Computed values

When Ga substituting for Co in CoPdGe4 [R-3m] (1 in 4) is calculated with r²SCAN, the D(E) averaged from about 0.4 eV below to about 0.4 eV above E_F is 0.368 states/eV per atom.

We ran r²SCAN+rVV10 on neutral N in an interstitial position in cubic Ni7Sn [Fm-3m] (32-atom supercell) and found that its D(E) averaged from about 0.4 eV below to about 0.4 eV above E_F is 0.945 states/eV per atom, its electron spin polarization in an energy window around E_F is -52.35 %, its net spin magnetic moment per cell is 10.77 μ_B and its max. atomic spin moment m_s is 0.881 μ_B.

We ran r²SCAN on a substitutional Cu impurity at the Au site in tetragonal Pd3AuZn4 [P4/mmm] (on 1 of 4 sublattice sites) and found that its D(E) averaged from about 0.4 eV below to about 0.4 eV above E_F is 0.272 states/eV per atom.

When a substitutional Al impurity at the Si site (site 3 of 3) in monoclinic Ge5Si3C6 [Cm] (on 1 of 9 sublattice sites) is calculated with HSE, the D(E) averaged from about 0.4 eV below to about 0.4 eV above E_F is 0.108 states/eV per atom.

When monoclinic W2Co3Pt4 [C2/m] is calculated with PBEsol+SOC, the D(E) averaged from about 0.4 eV below to about 0.4 eV above E_F is 0.892 states/eV per atom, the max. atomic spin moment m_s is 1.127 μ_B and the largest single-atom μ_orb (magnitude) is 0.031 μ_B.

When a substitutional N impurity at the C site (next to 3 Cr and 3 Ti) in trigonal TiCr3C2Si2 [P3m1] (on 1 of 8 sublattice sites) is calculated with r²SCAN (remark: doubtful), the D(E) averaged from about 0.4 eV below to about 0.4 eV above E_F is 0.584 states/eV per atom, the electron spin polarization in an energy window around E_F is -8.96 %, the net spin magnetic moment per cell is 8.662 μ_B and the max. atomic spin moment m_s is 1.780 μ_B.

We ran LDA on rhombohedral MgCu9Sn2 [R-3m] and found that its D(E) averaged from about 0.4 eV below to about 0.4 eV above E_F is 0.346 states/eV per atom.

When As substituting for Sn in Ag2Sn [C2/m] (1 in 12) is calculated with r²SCAN, the D(E) averaged from about 0.4 eV below to about 0.4 eV above E_F is 0.308 states/eV per atom.

We ran TM on orthorhombic PtSi [Pnma] and found that its D(E) averaged from about 0.4 eV below to about 0.4 eV above E_F is 0.241 states/eV per atom.

We ran rev-vdW-DF2 on neutral F in an interstitial position in hexagonal TaWSe4 [P-6m2] (24-atom supercell) and found that its D(E) averaged from about 0.4 eV below to about 0.4 eV above E_F is 0.243 states/eV per atom.

When a substitutional Sb impurity at the Si site in orthorhombic Pd5Si [Cmcm] (on 1 of 6 sublattice sites) is calculated with HSE, the D(E) averaged from about 0.4 eV below to about 0.4 eV above E_F is 0.437 states/eV per atom.

When cubic Yb3InC [Pm-3m] is calculated with GGA-PBEsol, the D(E) averaged from about 0.4 eV below to about 0.4 eV above E_F is 5.134 states/eV per atom.

We ran r²SCAN+rVV10 on a neutral La vacancy in tetragonal LaNiAgSi2 [P4/nmm] (30-atom supercell) and found that its D(E) averaged from about 0.4 eV below to about 0.4 eV above E_F is 0.414 states/eV per atom.

We ran HSE on neutral H in an interstitial position in cubic Ba2TiNbO6 [Fm-3m] (30-atom supercell) and found that its D(E) averaged from about 0.4 eV below to about 0.4 eV above E_F is 0.214 states/eV per atom.

When neutral Ga on the La site in tetragonal La2Pd4GaAs3 [P-4m2] (30-atom supercell) is calculated with r²SCAN, the D(E) averaged from about 0.4 eV below to about 0.4 eV above E_F is 0.474 states/eV per atom.

We ran r²SCAN on a neutral Se vacancy (next to 2 Hf and 1 V) in a sheet of HfTiV2Se8 (36-atom cell) and found that its D(E) averaged from about 0.4 eV below to about 0.4 eV above E_F is 0.311 states/eV per atom, its electron spin polarization in an energy window around E_F is 70.57 % and its max. atomic spin moment m_s is 1.569 μ_B.

When a neutral Pd vacancy (site 3 of 5) in tetragonal WMnPd14 [P4/mmm] (32-atom supercell) is calculated with HSE, the D(E) averaged from about 0.4 eV below to about 0.4 eV above E_F is 0.606 states/eV per atom, the electron spin polarization in an energy window around E_F is -13.47 %, the net spin magnetic moment per cell is 9.666 μ_B and the max. atomic spin moment m_s is 4.466 μ_B.

When rhombohedral Pt3Cu5 [R-3m] is calculated with r²SCAN, the D(E) averaged from about 0.4 eV below to about 0.4 eV above E_F is 0.486 states/eV per atom.

When trigonal MoReS2Te2 [P3m1] is calculated with v2-sregTM, the D(E) averaged from about 0.4 eV below to about 0.4 eV above E_F is 0.493 states/eV per atom.

When Bi substituting for Te (site 2 of 3) in Hf2NbS3Te3 [P3m1] (1 in 12) is calculated with rev-vdW-DF2, the D(E) averaged from about 0.4 eV below to about 0.4 eV above E_F is 0.448 states/eV per atom.

When cubic Mg3Co4Si4 [I-43m] is calculated with LDA, the D(E) averaged from about 0.4 eV below to about 0.4 eV above E_F is 0.416 states/eV per atom.

When tetragonal NbVAl6 [P4/mmm] is calculated with HISS+SOC, the D(E) averaged from about 0.4 eV below to about 0.4 eV above E_F is 0.118 states/eV per atom.

When a substitutional Cu impurity at the Rh site (site 1 of 2) in orthorhombic NbRh [Pmma] (on 1 of 12 sublattice sites) is calculated with GGA-PBEsol, the D(E) averaged from about 0.4 eV below to about 0.4 eV above E_F is 0.865 states/eV per atom.

We ran HSE on a neutral Co vacancy in orthorhombic La2CoO4 (28-atom supercell) and found that its D(E) averaged from about 0.4 eV below to about 0.4 eV above E_F is 0.000 states/eV per atom, its net spin magnetic moment per cell is 7 μ_B and its max. atomic spin moment m_s is 2.604 μ_B.

We ran HSE on neutral Ag on the Sc site (14-fold site) in rhombohedral Sc4Ag2ZnAl [R-3m] (32-atom supercell) and found that its D(E) averaged from about 0.4 eV below to about 0.4 eV above E_F is 0.504 states/eV per atom.

When neutral Pt on the Ba site in monoclinic Ba2CaPt7B2 [C2/m] (36-atom supercell) is calculated with GGA-PBEsol, the D(E) averaged from about 0.4 eV below to about 0.4 eV above E_F is 0.327 states/eV per atom.

When a substitutional Sb impurity at the Si site (site 5 of 5) in tetragonal Ru8GeSi7 [P4/mmm] (doped with 14.3% antimony) is calculated with HSE12s, the D(E) averaged from about 0.4 eV below to about 0.4 eV above E_F is 0.169 states/eV per atom.

We ran HSE on a substitutional Mo impurity at the W site in cubic Nb6WRh [Pm-3] (on 1 of 4 sublattice sites) and found that its D(E) averaged from about 0.4 eV below to about 0.4 eV above E_F is 0.744 states/eV per atom.

When Sn substituting for Si in La3PdAl3Si2 [P31m] (1 in 12) is calculated with HSE, the D(E) averaged from about 0.4 eV below to about 0.4 eV above E_F is 0.383 states/eV per atom.

When a neutral Si vacancy in orthorhombic Hf4SiN2 [Cmcm] (42-atom supercell) is calculated with r²SCAN, the D(E) averaged from about 0.4 eV below to about 0.4 eV above E_F is 0.357 states/eV per atom.

We ran GGA-PBEsol on a neutral Nb vacancy (next to 1 Ge, 4 Nb, 4 Ni and 4 Si) in tetragonal Nb2Ni2GeSi [P4mm] (24-atom supercell) and found that its D(E) averaged from about 0.4 eV below to about 0.4 eV above E_F is 0.655 states/eV per atom.

When a neutral Mg vacancy (site 2 of 5) in tetragonal CaMg14Zr [P4/mmm] (32-atom supercell) is calculated with r²SCAN+SOC, the D(E) averaged from about 0.4 eV below to about 0.4 eV above E_F is 0.568 states/eV per atom.